rev-vdW-DF2//r2SCAN+rVV10 run on hydrogen-terminated Si(111) surface, reaction Si2H6(g) + H* → SiH3* + SiH4(g) (exchange with a surface group; the molecule's Si atom gives one of its own H atoms to the leaving group, and takes the surface's) at a surface Si atom, 1.15 nm² slab cell (remark: not checked against measurements) finished: adsorption energy before reaction (negative if bound) = -0.23 eV, reaction energy (from the separated reactants to the separated products) = -0.33 eV, reaction energy (from the separated reactants to the adsorbed products, before desorption) = -0.47 eV, desorption energy of the gaseous product = 0.13 eV